Simulation summary

CdSe₂SiTe₂Zn (#5) was studied in TASK, where its calculated excess of the least direct gap over the band gap in TASK equals 0.00 eV.